First-principles data

According to B3LYP-D3(BJ), the compound SiCl4 at 150 degrees C has an E_TS(oxide) of 0.74 eV and a reaction energy on oxide of -0.55 eV.
At the B3LYP-D3(BJ) level, SiMe3(NCC(F)(F)F), 100 °C shows an E_TS(oxide) of 0.64 eV and a reaction energy on oxide of -0.80 eV.
At the PySCF (B3LYP, small basis) level, SnEt2(NMe2)2, 200 °C shows an E_TS(oxide) of -0.47 eV, a reaction energy on oxide of -0.75 eV, a log₁₀ of the selectivity S for oxide of 10.2 and a base-10 logarithm of the exposure in Pa·s needed to coat the hole of 1.52.
According to our DFT code (PBE-D3), (Me2N)2GeH2 (T = 100 °C) has an E_TS(oxide) of -0.11 eV, a reaction energy on oxide of -0.44 eV, a log₁₀ of the selectivity S for oxide of 7.05 and a log10 of the coated area fraction on the slower surface of -6.35.
At the B3LYP-D3(BJ) level, the MeNHSiF3 precursor at a temperature of 230 °C shows an E_TS(oxide) of 0.50 eV and a reaction energy on oxide of -0.60 eV.
At the B3LYP-D3(BJ) level, methyltris(dimethylamino)silane (200 °C) shows an E_TS(oxide) of 0.36 eV and a reaction energy on oxide of -0.87 eV.
According to B3LYP-D3(BJ), SiMe(CF3)(NMe2)2, 100 °C has an E_TS(oxide) of 0.17 eV and a reaction energy on oxide of -0.76 eV.
At the DFT code (PBE-D3) level, SiMe2(tBu)(N(CC(F)(F)F)CC(F)(F)F), 350 °C shows an E_TS(oxide) of 0.79 eV, a reaction energy on oxide of -0.79 eV and a log₁₀ of the selectivity S for oxide of 5.29.
According to PySCF (B3LYP, small basis), BCl3, 100 °C has an E_TS(oxide) of 0.41 eV, a reaction energy on oxide of -0.56 eV, a log₁₀ of the selectivity S for oxide of -3.69 and a log10 of the coated area fraction on the slower surface of -3.20.
According to our DFT code (PBE-D3), B(CF3)Cl2, 100 °C has an E_TS(oxide) of -0.03 eV, a reaction energy on oxide of -0.62 eV and a log₁₀ of the selectivity S for oxide of -4.66.
At the DFT code (PBE-D3) level, SiH(iPr)2(NMe2), 200 °C shows an E_TS(oxide) of 0.08 eV and a reaction energy on oxide of -0.67 eV.
According to PySCF (B3LYP, small basis), B(C(F)(C(F)(F)F)C(F)(F)F)(C(F)(F)C(F)(F)F)Cl, 100 °C has an E_TS(oxide) of 0.19 eV and a reaction energy on oxide of -0.58 eV.
At the DFT code (PBE-D3) level, Si(NMe2)4, 250 °C shows an E_TS(oxide) of 0.47 eV, a reaction energy on oxide of -0.76 eV and a log₁₀ of the selectivity S for oxide of 8.03.
At the DFT code (PBE-D3) level, the compound SiH2Cl2 at 150 degrees C shows an E_TS(oxide) of 0.39 eV, a reaction energy on oxide of -0.26 eV, a log₁₀ of the selectivity S for oxide of -4.93 and a base-10 logarithm of the exposure in Pa·s needed to coat the hole of 1.70.
According to B3LYP-D3(BJ), B(C(F)F)Cl2 at 100 °C has an E_TS(oxide) of 0.12 eV and a reaction energy on oxide of -0.73 eV.
At the B3LYP-D3(BJ) level, BCl2(OMe) at 100 °C shows an E_TS(oxide) of 0.39 eV and a reaction energy on oxide of -0.62 eV.